Simulation summary

Calculations on the second transition state in the aqueous cleavage of the Si-O bond of Si(CH2CH2CF3)(OH)2-OSiH3 (a cluster model of a low-k film or a silane's monolayer) by OH⁻ (3 further explicit waters, etchant at 1 mol/L, associative path; at this point: Si-O breaks) with ωB97M-V/SMD//B3LYP-D4 yield a Si–O(leaving group) Wiberg bond index of 0.24, a q_IAO(central Si) of 1.79 e and an IAO charge on the leaving O of -1.06 e.